Simulation summary

We ran PET-OMat-S (machine-learned potential) on Mg3HgS2Te2 [P3m1] and found that its lowest Γ-point phonon frequency excluding acoustic modes (imaginary reported as negative) is 23.49 cm⁻¹.

We ran r²SCAN on NaAlPH [P63mc] (2.5 GPa) and found that its lowest Γ-point phonon frequency excluding acoustic modes (imaginary reported as negative) is 94.31 cm⁻¹, its direction-averaged optical dielectric constant is 5.335, its n_avg (long-wavelength limit, mean over directions) is 2.310 and its double refraction (ne − no) is -0.351.